DFT results

When the reaction Hf(NMe2)4 → Hf(NMe2)3* + NMe2* (Hf(NMe2)4 = tetrakis(dimethylamido)hafnium) at a full inhibitor layer of acetic acid (bound by AcOH + OH* → C2H3O2* + H2O; 4.1 per nm²) on amorphous MoO3 with 4.1 OH/nm² (model of the native oxide on Mo) (A = 1.46 nm² per cell) is calculated with r2SCAN+rVV10 (remark: not checked against measurements; a structure isn't fully relaxed; one patch of a glass that a learned potential made; other bonds change too; the reference layer relaxed to a lower form), the reaction energy to the adsorbed products, relative to the separated reactants is -1.30 eV.
We ran r2SCAN+rVV10//rev-vdW-DF2 on CHCC(ads) → CH(ads) + C2(ads) on CoSi2(111) with Si termination (remark: not checked against measurements) and found that its energy change of the surface reaction, each species adsorbed on its own is 0.87 eV.
We ran r2SCAN+rVV10//rev-vdW-DF2 on the reaction Ru(C6H6)(chd)* + O* → Ru(chd)* + cyclo[CH(O)CHCHCHCHCH]* on Ru(10-15) (chd: 1,3-cyclohexadiene) (remark: this method puts whole depositions too far uphill) and found that its energy change of the surface reaction, each species adsorbed on its own is -0.59 eV.
We ran ωB97M-V//r2SCAN+rVV10 on the reaction [C2H3O2]* + HfCp2Me2 → Me* + [C2H3O2]Hf(C5H5)2Me* (HfCp2Me2 = bis(cyclopentadienyl)dimethylhafnium) at a full inhibitor layer of acetic acid (bound by AcOH + OH* → C2H3O2* + H2O; 6.7 per nm²) on a-HfO2 slab with 6.7 surface OH per nm² (A = 1.19 nm² per cell) (remark: not checked against measurements; one patch of a glass that a learned potential made) and found that its reaction energy to the adsorbed products, relative to the separated reactants is 0.83 eV.